DFT results

Ta2BP in P63/mmc, (11-20) surface, 6.6 Å film; r²SCAN+SOC; electron work function: 4.44 eV